Computed values

| formula | space group | theory | magnetic moment per atom [μ_B/atom] |
|---|---|---|---|
| EuRbP$_{4}$O$_{12}$ | P2$_{1}$/c | r2SCAN meta-GGA | 0.3 |